DFT results

PBE+D3(BJ) gives the As$_\text{S}$ defect (next to 3 Zr) in S$_{4}$TiZr in #164 (1 in 16) a length of lattice vector a of 3.497 Å, a unit-cell edge length c of 11.11 Å, a ⟨d$_{NN}$⟩ (dopant site, 3-fold coordination) of 2.699 Å and a per-atom volume change ΔV/V$_{0}$ of -1.408 %.
PBE gives the (11$\bar{2}$0) N$_{2}$SiZn surface in #156 (4.6 Å film) an E$_{vac}$ − E$_{CBM}$ of 4.44 eV.
PBEsol gives MnFeNi6 in Fm-3m a V/N of 10.7 Å³ per atom.
r2SCAN predicts that Cs3VCr2F12 in Amm2 has an electronic density of states near the Fermi level (within about 0.4 eV) of 0.168 states/eV per atom, a spin polarization ratio near the Fermi energy of 100 % and a largest atomic spin magnetic moment of 2.341 μB.
Experimentally, WO3 (P21/c) has a band gap of 2.7 eV (n-type). PBEsol gives a neutral W interstitial in tetragonal WO3 in P4/ncc (32-atom cell) a computed largest E$_{g}$ near the Fermi energy of 1.557 eV and a computed HOMO-LUMO gap of 0.000 eV.
HSE06@PBE gives a nanosheet of MoSeTe in #164 (3 layers) (remark: doubtful) an E$_{vac}$ − E$_{CBM}$ of 3.37 eV.
MS2 predicts that the (1 0 0) NaO$_{3}$Ta surface in #63 (14.4 Å film) has an E$_{vac}$ − E$_{CBM}$ of 3.52 eV.
PBEsol predicts that the (0 1 0) As$_{4}$Ga$_{3}$In$_{2}$Sb surface in #8 (8.4 Å film) has a mean nearest-neighbor separation of 2.505 Å, a distance between the top and bottom atomic planes of the slab of 7.043 Å and a minimum nearest-neighbour distance of 2.436 Å.